lithium tantalum oxide (Li₂TaO₃) (space group #71) by r2SCAN+rVV10, for the best-conducting or the mean polarisation -> energy of the lowest-lying plasmon mode for the most conducting or the mean polarization 2.92 eV
intermetallic LiPdAg₆ (space group #225), spin-orbit: if heavy by phonons alone in r2SCAN, at 300 K -> resistivity due to electron-phonon scattering at 300 K 3.75 micro-ohm cm, electron mean free path λ at 300 K (r2SCAN, with any SOC correction) 41.8 nm
tantalum molybdenum oxide (TaMo₂O₆) (space group #102) by r2SCAN+U -> volume per atom 11.8 Å³/atom
Th2BiTe (space group P4/mmm) by r2SCAN+rVV10 -> formation energy from the elements -0.99 eV per atom
ScOBr (space group #59) by HSE -> theoretical minimum direct energy gap 4.89 eV
Mo2SiAs (space group P-6m2), (11-22) surface by GGA-PBEsol -> E_vac − E_F 4.42 eV
alpha-TiNBr (space group #59) by rev-vdW-DF2 -> magnetic moment per atom 0.00 Bohr magnetons per atom
lanthanum praseodymium nickel nitride (LaPrNiN₂) (space group #62) by r²SCAN -> bulk modulus B_0 124 GPa
TiCoRuAl (space group F-43m) by r²SCAN -> magnetic moment per atom 0.00 Bohr magnetons per atom
mercury selenide (HgSe) (space group #62) by r2SCAN+rVV10 -> crystallographic density D_x 8.60 g/cm³, ΔE vs. competing phases 38 meV per atom, cohesive energy 1.94 eV per atom [expt.: HgSe (F-43m): cohesive energy 344 kJ/mol (heats of formation); HgSe (tiemannite, F-43m): density 8.239 g/cm³ (calculated from X-ray cell)]
lanthanum yttrium oxide (La₂Y₂O₅) (space group #166) by r²SCAN -> volume per atom 15.2 Å³/atom
potassium mercury nickel oxide (K₂Hg₃NiO₆) (space group #148), temperature: 600, bands: hse06, carriers: electrons, doping: 19 by r2SCAN's bands fitted to HSE06's (with spin-orbit coupling) -> E_CBM − E_VBM of the bands used (HSE06+SOC) 2.75 eV
silver uranium sulfide (AgUS₃) (space group #161) by r²SCAN -> crystallographic density D_x 6.32 g/cm³, ΔE vs. competing phases 52 meV per atom, cohesive energy 4.54 eV per atom
L11 PtAg (space group R-3m), (02-21) surface by r²SCAN -> E_vac − E_F 4.84 eV
GeSi (space group R-3m), temperature: 300 by Boltzmann equation in PET-MAD, on a structure that the potential relaxed and DFT didn't -> isotropic average of the lattice thermal conductivity κ_l at 300 K from MLP-based BTE calculations 41.05 W/(m·K), maximum directional lattice thermal conductivity κ_lat at T = 300 K (BTE with MLIP force constants) 49.66 W/(m·K), MLIP-BTE phonon thermal conductivity at 300 K, minimised over all directions 23.82 W/(m·K), κ_L,max/κ_L,min at 300 K (MLIP, BTE) 2.09, direction-averaged LTC in the isotopically pure limit at 300 K (MLP-based phonon BTE) 45.31 W/(m·K), average phonon linewidth as a percentage of frequency at 300 K from a BTE calculation with a machine learning potential (MLP) 0.35 %
scandium nickel hydride (Sc₃NiH₄) (space group #123) by r²SCAN -> crystallographic density D_x 3.83 g/cm³, ΔE vs. competing phases 39 meV per atom, cohesive energy 3.90 eV per atom, density of states at the Fermi level 0.34 per eV per atom
chalcopyrite ZnSiAs2 (space group I-42d), temperature: 300 by Boltzmann equation in r2SCAN+rVV10 -> mean phonon thermal conductivity κ_ph at 300 K calculated using r2SCAN with van der Waals corrections 22.8 W/(m·K), smallest eigenvalue of the κ_L tensor at 300 K (r2SCAN-BTE) 21.22 W/(m·K), r2SCAN Boltzmann-transport lattice thermal conductivity anisotropy (highest/lowest direction) at 300 K 1.11, ⟨Γ/ω⟩ (phonon BTE, r2SCAN, 300 K) 0.44 %, r2SCAN BTE coherent share of κ_lat at 300 K 0.71 % [expt.: thermal conductivity 0.14 W/(cm K) (300 K)]
SbAs (space group #198) by r²SCAN -> crystallographic density D_x 5.56 g/cm³, ΔE vs. competing phases 33 meV per atom, cohesive energy 2.68 eV per atom [expt.: SbAs (allemontite, R-3m): density 6 g/cm³]
tungsten molybdenum oxide (WMo₇O₂₄) (space group #146) by r2SCAN+U -> formation energy from the elements -1.92 eV per atom
half-Heusler ThPtSn, temperature: 300 by r²SCAN -> largest principal value of the r2SCAN BTE lattice thermal conductivity tensor at 300 K 4.10 W/(m·K), mean κ_lat at 300 K with no phonon–isotope scattering (r2SCAN phonon BTE) 4.17 W/(m·K), r2SCAN BTE 4ph share of heat-carrying phonon scattering at T = 300 K 10.0 %, phonon mean free path at 50% cumulative lattice thermal conductivity at 300 K (BTE, r2SCAN) 17.7 nm, lattice thermal conductivity κ_a at 300 K from r2SCAN BTE calculations 4.10 W/(m·K), phonon thermal conductivity along b at 300 K from r²SCAN Boltzmann transport calculations 4.10 W/(m·K)
strontium tungsten oxide (Sr₃WO₆) (space group #14) by r²SCAN -> lattice thermal conductivity κ_a at 300 K from r2SCAN BTE calculations 1.67 W/(m·K), phonon thermal conductivity along b at 300 K from r²SCAN Boltzmann transport calculations 1.64 W/(m·K), κ_L,c(300 K) from DFT (r2SCAN) + phonon BTE 1.72 W/(m·K), phonon mean free path at 50% cumulative lattice thermal conductivity at 300 K (BTE, r2SCAN) 12.9 nm, mean κ_lat at 300 K with no phonon–isotope scattering (r2SCAN phonon BTE) 1.72 W/(m·K), r2SCAN BTE 4ph share of heat-carrying phonon scattering at T = 300 K 16.2 %
SrCa₂Pt₂Zn₂P₄ (space group #164) by r²SCAN -> crystallographic density D_x 6.09 g/cm³, ΔE vs. competing phases 25 meV per atom, cohesive energy 4.13 eV per atom, density of states at the Fermi level 0.25 per eV per atom
barium beryllium arsenide (BaBe₂As₂) (space group #139), (0 0 1) face by r2SCAN+rVV10 -> surface energy 0.79 J m-2
sodium aluminum bismuth antimonide (NaAlBiSb₃) (space group #62), temperature: 600, bands: hse06, carriers: electrons, doping: 19 by phonons at Γ and the response to a field (r2SCAN+rVV10) -> low-frequency dielectric constant used as input to AMSET 19.2, effective PO phonon energy ħω_PO 14 meV